## hydroxylated (101) face of α-cristobalite (SiO<sub>2</sub>) bearing 4.9 Q³ silanols per nm², etch step (*O)3Ti(OH) + HF(g) + H2O(g) → (*O)3TiF + H2O(g) + H2O(g) (HF replacing OH, with H2O as the proton's relay; Ti in place of the reacting Si atom), 1.63 nm² cell
r2SCAN+rVV10 results
highest occupied level of the slab (before the step, relative to vacuum): -8.31 eV
lowest unoccupied level of the slab (before the step, relative to vacuum): -3.31 eV
highest occupied level of the slab (after the step, with any gaseous product gone, relative to vacuum): -8.26 eV
lowest unoccupied level of the slab (after the step, with any gaseous product gone, relative to vacuum): -3.30 eV

## isolated copper atom on a free-standing hexagonal BN monolayer with a single boron vacancy
HSE06+rVV10 on r2SCAN+rVV10 geometries results
remark: the same calculation in r2SCAN+rVV10 missed its lab check
binding energy (at its deepest site, against the free atom, positive if bound): 6.08 eV
energy relative to the free atom (at the transition state for passing through): -5.36 eV
energy relative to an adatom on the pristine sheet (at its deepest site): -5.83 eV
energy relative to an adatom on the pristine sheet (at the transition state for passing through): -5.11 eV

## a free-standing (100) film of 6 cation layers cut from polar orthorhombic (Pca21) ZrO2, polar axis c, 1×2 cell, bare, doped with 1 Al for Zr and 1 interstitial H per 51 Å² cell, dopants in the outermost cation layer
LDA on r2SCAN+rVV10 geometries results
remark: not checked against measurements; the doped film is only metastable
solution energy (taking up corundum and H2O and giving off monoclinic ZrO2): -1.079 eV per Al
change on doping in the vacuum-level step (face near the dopants minus far face): -0.10 eV

## [1-10]-axis Σ17 (223) STGB in Si (A4, diamond structure)
r2SCAN results
remark: a lower structure may exist; may depend on the cell's size
radius of the largest interstitial hole, to the nearest nucleus: 2.86 Å

## decomposition of adsorbed RuCl2(CO)3 to adsorbed RuCl2(CO)2 and adsorbed CO on the Ru(0001) surface
rev-vdW-DF2 results
remark: this method missed its lab check; it probably has a faster way to split; further bonds break past the saddle
activation barrier from the adsorbed reactant: 0.20 eV
energy of the transition state relative to the gas-phase reactant: -4.63 eV

## amorphous gallium zinc oxide with an atomic Ga:Zn ratio of 1:2, O atom (bonded to 3 Zn; 3.95 Å from the defect) at interstitial H (charge +1; as a hydroxyl; nearest metals Zn at 2.5 Å, Zn at 2.5 Å, Zn at 2.7 Å, Zn at 2.9 Å and Zn at 3.2 Å)
r2SCAN results
remark: such values missed their lab check; a learned potential made the glass; includes a lasting rearrangement of the glass
quadrupole coupling C_Q of ¹⁷O: 3.88 MHz
field-gradient asymmetry η: 0.46

## InGaZnO<sub>4</sub> with an amorphous structure, O atom (bonded to 3 In and 1 Ga; 3.67 Å from the defect) at interstitial H (charge -1; as H on metal; nearest metals Ga at 1.6 Å, In at 2.5 Å, In at 2.8 Å, In at 3.1 Å and Ga at 3.2 Å)
r2SCAN results
remark: such values missed their lab check; a learned potential made the glass; usually not the lowest form at this charge
quadrupole coupling C_Q of ¹⁷O: 1.61 MHz
field-gradient asymmetry η: 0.82

## Si-Ge bond-breaking step in wet etching of SiGe (modeled by the SiH(GeH<sub>3</sub>)(OH)-GeH<sub>3</sub> cluster) by liquid water, 3 further explicit waters, in pure water, direct path with no adduct
B3LYP-D4/C-PCM results
remark: this method missed its lab check; ωB97M-V's barriers for Ge and SiGe are far above those from measured etch rates
Gibbs energy rise at 25 °C (between the two points that set ωB97M-V's barrier): 92.6 kJ/mol

## gas-phase dissociative electron attachment e⁻ + HfCl3(NEt2) → HfCl2(NEt2)⁻ + Cl
ωB97M-V//ωB97X-D3(BJ) results
remark: not checked against measurements
thermochemical threshold energy at 0 K: 4.51 eV

## Mo substituting for Si at the Σ11 (113)[1-10] symmetric tilt grain boundary in fluorite CoSi2, substituting on the most compressed Si site, one solute atom per 0.94 nm²
r2SCAN results
remark: not checked against measurements; the solute relaxes over 1 Å off that site
segregation energy from a substitutional site in bulk CoSi2 (negative if bound): 0.22 eV

## gaseous RuF(CO), name: carbonylfluororuthenium
r2SCAN-D4//ωB97X-D3(BJ) results
remark: not checked against measurements; not a one-electron transition, so may not be a spectrum's first strong band
vertical ionization energy: 9.59 eV

## monoclinic Hf<sub>0.5</sub>Zr<sub>0.5</sub>O<sub>2</sub>, space group P21/c, doped with yttrium (6.25% of cation sites) and containing 1.56% compensating oxygen vacancies, stress-free, one quasi-random Hf15Zr15Y2O63 cell
PBEsol results
shortest edge of the pseudocubic cell: 5.146 Å
middle edge of the pseudocubic cell: 5.199 Å
longest edge of the pseudocubic cell: 5.308 Å

## NbRh<sub>3</sub> in P6<sub>3</sub>/mmc, hexagonal, averaged over orientations, single crystal with fully diffuse surfaces
PBEsol + a Boltzmann size-effect model results
remark: not checked against measurements; its bulk resistivity comes from a calculation that missed its lab check
square-wire resistivity at 295 K (5 nm wide): 29.3 μΩ cm
square-wire resistivity at 295 K (10 nm wide): 19.6 μΩ cm
square-wire resistivity at 295 K (20 nm wide): 14.7 μΩ cm
square-wire resistivity at 295 K (50 nm wide): 11.7 μΩ cm

## O-vacancy defect near the interface of an amorphous SiO<sub>2</sub> film on amorphous InGaZnO<sub>4</sub> (model #2), 1.2 Å into the amorphous InGaZnO4 from interface 1, total charge 0, reaction: the O vacancy + H2 → 2 H on its cations
r2SCAN + harmonic transition-state theory results
remark: one path at one site in one model; only H's modes are counted, with one too many at the saddle; no tunnelling; not checked against measurements
kinetic isotope effect on the forward rate, hydrogen over deuterium (at 125 °C): 2.4
kinetic isotope effect on the forward rate, hydrogen over deuterium (at 400 °C): 1.8

## amorphous In-Zn oxide (In:Zn = 1:1), O atom (neighbours In at 2.14 Å (which has 6 O), In at 2.16 Å (6 O), In at 2.17 Å (6 O); 3.02 Å from the defect) at interstitial H (charge -1; as H on metal; nearest metals Zn at 1.7 Å, In at 1.8 Å, In at 3.1 Å, Zn at 3.1 Å and In at 3.3 Å)
HSE06 ΔSCF on r2SCAN geometries results
remark: not checked against measurements; a learned potential made the glass; usually not the lowest form at this charge; includes a lasting rearrangement of the glass; without the cell's charged background, about 0.2 eV higher per unit of positive charge
core-level O 1s binding-energy shift (relative to its element's mean in the defect-free film): -0.83 eV

## amorphous indium gallium oxide with an atomic In:Ga ratio of 1:1, In atom (bonded to 6 O at 2.03 to 2.41 Å), defect-free, quenched sample 4
r2SCAN results
remark: such values missed their lab check, which had only other elements; a learned potential made the glass
quadrupole coupling C_Q of ¹¹⁵In: -394 MHz
field-gradient asymmetry η: 0.56

## Al surface vacancy on CsCl-structured NiAl(100) with Al termination, ideal cut, lowest-energy termination
PBEsol results
remark: not checked against measurements; this ideal face wouldn't be stable in equilibrium
effective formation energy (against the bulk, stoichiometric crystal at 300 °C): -0.13 eV

## single gold adatom on the clean tantalum-terminated (0001) surface of θ-TaN
rev-vdW-DF2 results
remark: the same calculation in r2SCAN+rVV10 missed its lab check on metal adatoms
adsorption energy from the free atom (negative if bound): -4.333 eV

## cubic SiC (3C, F-43m) with 3.12% of the silicon atoms replaced by germanium (1.5×10²¹ cm⁻³), periodic array of neutral dopants, at the undoped r2SCAN lattice, no spin-orbit coupling
LAK on r2SCAN geometries results
remark: not checked against measurements
band velocity relative to the undoped band's (corrected for the array's band folding, conduction band, at the level that one electron per dopant would reach): 1
spectral weight kept by the unfolded band (conduction band, at the level that one electron per dopant would reach): 99 %
share of the band on Ge (conduction band, at the level that one electron per dopant would reach): 2.3 %
share of the band on the replaced atom before doping (conduction band, at the level that one electron per dopant would reach): 2.3 %

## gas-phase ion-pair formation e⁻ + ZnMe(vinyl) → ZnMe⁺ + C2H3⁻ + e⁻
CCSD(T)//ωB97X-D3(BJ) results
remark: not checked against measurements
thermochemical threshold energy at 0 K: 10.17 eV

## gas-phase dissociative ionization e⁻ + AlH(NEtMe2) → AlH + NEtMe2⁺ + 2 e⁻
CCSD(T)//ωB97X-D3(BJ) results
remark: not checked against measurements
thermochemical threshold energy at 0 K: 8.45 eV

## calcium- and titanium-codoped wurtzite Al<sub>0.75</sub>Sc<sub>0.25</sub>N, with 8.33% and 8.33% of cation sites occupied, respectively, stress-free, one quasi-random Al28Sc12Ti4Ca4N48 cell
r2SCAN+rVV10 results
static permittivity perpendicular to c (at fixed strain): 10.20
static permittivity along c (at fixed strain): 14.17

## isolated Mg atom dissolved in compacted a-SiO<sub>2</sub>, charge +1, Fermi level at mid-gap, mean over cells' lowest sites
r2SCAN results
remark: not checked against measurements; the glass is a bond-switching model; charge or spin leaves the guest in some cells
solution energy (against bulk Mg): 0.53 eV
solution energy (against a free Mg atom): -1.18 eV

## wurtzite GaN in P63mc, Rh on Ga's site
r2SCAN results
remark: the spin is unsure
unpaired electrons (charge +2): 0.0
unpaired electrons (charge +1): 1
unpaired electrons (charge 0): 2
unpaired electrons (charge -1): 3
local moment on the Rh atom (charge +1, in its PAW sphere): 0.58 μB
local moment on the Rh atom (charge 0, in its PAW sphere): 1.26 μB

## 4H-carborundum in P6<sub>3</sub>mc, hexagonal, interstitial sulfur diffusion, path: the lowest for long-range travel within one plane, charge 0
r2SCAN results
remark: a rival form or path lies close; not checked against measurements
migration volume (positive if pressure raises the barrier): 0.8 Å³
slope of the migration barrier with tensile biaxial strain in the (001) plane: -8 meV/%
slope of the migration barrier with tensile strain under uniaxial stress along [100] (minimum over orientations): -5 meV/%
slope of the migration barrier with tensile strain under uniaxial stress along [100] (maximum over orientations): 2 meV/%

## aqueous [Ru(NH3)3(OH)(H2O)2]⁺, octahedral, singlet
ωB97M-V/SMD//B3LYP-D4 with 12 explicit outer waters results
total intrinsic atomic orbital charge on the outer waters: -0.01 e

## Ca-doped polar orthorhombic ZrO<sub>2</sub> (Pca2₁) with Ca on 3.12% of cation sites and charge-compensating vacancies on 1.56% of O sites, (111) film at -3% biaxial strain, one quasi-random Zr31CaO63 cell, single domain, axis 1 the long one and 3 along the polarization as counted from fluorite
r2SCAN results
remark: not checked against measurements
elastic constant C44: 82 GPa
elastic constant C55: 79 GPa
elastic constant C66: 113 GPa

## the aqueous cleavage of the Si-O bond of SiH(OSiH3)2-OSiH3 (a cluster model of hydrogen silsesquioxane) by H3PO4, 3 further explicit waters, etchant at 1 mol/L, associative path
ωB97M-V/C-PCM//B3LYP-D4 results
remark: this method missed its lab check
Gibbs energy of the reactant complex relative to the separated reactants (25 °C): 33.5 kJ/mol
Gibbs energy of the first transition state relative to the separated reactants (Si-O forms, 25 °C): 80.1 kJ/mol
Gibbs energy of the intermediate relative to the separated reactants (adduct, 25 °C): 75.6 kJ/mol
Gibbs energy of the product complex relative to the separated reactants (25 °C): 30.3 kJ/mol

## HCl on hydroxylated wurtzite ZnO (10-10) with 3.0 on-top OH, 3.0 bridging OH and 3.0 co-adsorbed H<sub>2</sub>O molecules per nm², coverage 0.75 per nm², reacted: split into Cl (unbound) and H (on O), 1 Cl-H bond opened
RPBE-D3//r2SCAN+rVV10 results
remark: not checked against measurements; other products may be lower
reactive adsorption energy from the gas (negative if exothermic): -1.07 eV

## heavily F-doped ZnO (P6₃mc) at a doping level of 8.8×10²⁰ cm⁻³ (2.08% of O replaced), periodic array of neutral dopants, at the undoped r2SCAN lattice, no spin-orbit coupling
HSE06 on r2SCAN geometries results
remark: not checked against measurements
number of free electrons per dopant: 1
computed band gap of the undoped host: 2.513 eV

## antimony-doped SnO<sub>2</sub> (space group P42/mnm) with 4.17% of the tin substituted (1.1×10²¹ dopant atoms/cm³), periodic array of neutral dopants, at the undoped r2SCAN lattice, no spin-orbit coupling
r2SCAN results
remark: not checked against measurements
shift of the valence band edge on doping (aligned at the host's cores): -0.046 eV
spectral weight kept by the valence band edge: 99 %
share of the valence band edge on Sb: 0.0 %
shift of the conduction band edge on doping (aligned at the host's cores): -0.177 eV
spectral weight kept by the conduction band edge: 98 %
share of the conduction band edge on Sb: 5.2 %

## lithium–calcium neutral-atom pair in isolation, lowest electronic state found, relative to the separate atoms
scalar-relativistic Hartree-Fock results
remark: not checked against measurements
interaction energy (1.3 Å apart): 10.28 eV
interaction energy (1.4 Å apart): 7.819 eV
interaction energy (1.5 Å apart): 6.135 eV
interaction energy (1.6 Å apart): 4.940 eV
interaction energy (1.8 Å apart): 3.355 eV
interaction energy (2 Å apart): 2.308 eV